[rev-vdW-DF2] H-terminated Si(110) (one H per surface Si atom), band of the bend of SiH bonded to three Si (24 modes per cell), cell covering 1.3 square nanometres: intensity-weighted ⟨ν̃_harm⟩ = 603 cm^-1
[DFT-PBEsol] amorphous SiO2 with 4.1 OH per nm², band of the bend of OH bonded to Si (mixed with the Si-O stretch of OH bonded to Si; motion of the slab's own bonds; the lower in wavenumber of 2 such; one mode per cell) at the reacting site before the step O-H* + SiPh(OMe)3 → O-SiPh(OMe)2* + MeOH, 1.5 nm² cell (remark: such values missed their lab check in r2SCAN+rVV10; one small patch, and a learned potential made the glass; less sure, as it couples to atoms that were held): ω_harm = 812 cm^-1